Calculations on an N atom (bonded to 2 C and Hf, and to Si of the surface) of intact adsorbed Hf(NEtMe)4 on amorphous SiO$_2$ surface with F at an areal density of 4.1 atoms/nm² (surface coverage 0.69 nm⁻²) with r2SCAN on r2SCAN+rVV10 geometries (remark: one small patch, and a learned potential made the glass; the surface is metastable, as it has a lower form) yield an atoms-in-molecules (AIM) charge on N in the ground state of -1.45 e, a final-state partial charge on N from Bader analysis, including the charge of the core hole of -1.29 e and a gain in QTAIM electron population of the adsorbate due to the core hole (exaggerates the charge transfer) of 0.15.
Calculations on an O atom (bonded to 2 Ga and 1 Zn; 2.79 Å from the defect) at an O vacancy holding one H (charge +1; as H on metal; the missing O was bonded to 2 Ga and 1 Zn; nearest metals Ga at 1.7 Å, Zn at 1.8 Å, Ga at 3.0 Å, Zn at 3.3 Å and Ga at 3.5 Å) in amorphous ternary oxide containing gallium and zinc in a mole ratio of 2 to 1 with DFT (r2SCAN) (remark: not checked against measurements; a learned potential made the glass; without the cell's charged background, about 0.2 eV higher per unit of positive charge; with the core hole its sign may differ) yield an initial-state contribution to the O 1s binding energy shift from the average over O atoms in the defect-free film of 0.07 eV and a ΔE$_B$(O 1s, initial state) with respect to the same site in the defect-free cell of -0.05 eV.
With RPBE//r2SCAN+rVV10, we obtain for the ligand transfer O* + GeF4 → O-GeF3* + F*, which hands F to a top Hf atom (originally bonded to 6 O) on bare monoclinic HfO2(-111) (1.31 nm² cell) (remark: not checked against measurements; a higher saddle may lie on the way; the saddle covers only a later part of the step) a forward activation barrier starting from the adsorbed reactant of -0.35 eV, an E$_{TS}$ − E$_{separated}$ reactants of -1.15 eV and a highest overall barrier between any state and a later state on the energy profile of 0.02 eV.
Calculations on an In atom (bonded to 6 O; 3.53 Å from the defect) at an O vacancy (charge +2; the missing O was bonded to 3 In; nearest metals In at 2.2 Å, In at 2.4 Å, In at 2.6 Å, In at 3.0 Å and In at 3.4 Å) in amorphous In2O3 with LAK on r2SCAN geometries (remark: such values missed their lab check, which had only other elements; a learned potential made the glass) yield a C_Q(¹¹⁵In) of -175 MHz.
With RPBE, we obtain for θ-CuAl$_2$ with Ge substituted on Cu sites at the (112)[1$\bar{1}$0] symmetric tilt grain boundary (one solute per 0.83 nm² of boundary area) (remark: not checked against measurements; a lower, rearranged form isn't counted; the fracture surfaces are metastable) a Rice-Wang ΔW$_{sep}$ per solute, most favorable free-surface site on either side of the fracture (< 0 embrittling) of -1.03 eV.
Calculations on the Si–N bond-breaking reaction of the SiCN model cluster Si(CH$_3$)$_2$(NH$_2$)-NHSiH$_3$ with HF and HCl in water (3 additional explicit water molecules, 1 M preassociated etchant, associative pathway) with r2SCAN-D4/SMD//B3LYP-D4 (remark: this method missed its lab check; ωB97M-V's Si-N barriers are far below those from measured etch rates) yield an activation free energy at 25 °C (largest rise from the reactants or any earlier minimum) of 32.6 kJ mol⁻¹ and a log10 of the per-bond transition state theory rate in s⁻¹ at 25 °C with 1 M preformed etchant complex of 7.1.
Calculations on a Ga atom (bonded to 5 O; 3.31 Å from the defect) at an O vacancy (charge +2; the missing O was bonded to 3 Ga; nearest metals Ga at 2.2 Å, Ga at 2.6 Å, Ga at 2.6 Å, Ga at 3.1 Å and Ga at 3.2 Å) in amorphous ternary oxide containing indium and gallium in a mole ratio of 1 to 2 with DFT (r2SCAN) (remark: such values missed their lab check; a learned potential made the glass; includes a lasting rearrangement of the glass) yield a gallium-71 quadrupolar coupling C_Q of 13.6 MHz and a η (EFG) of 0.53.
With r2SCAN with HSE06 band edges, we obtain for Ni on Mg's site in MgZn3Se4 [P-43m] (an ordered alloy) (remark: such peaks were too low in GaN; this method missed its lab check on levels) a luminescence band maximum for radiative capture of a hole by the defect with charge -1 of 1.81 eV.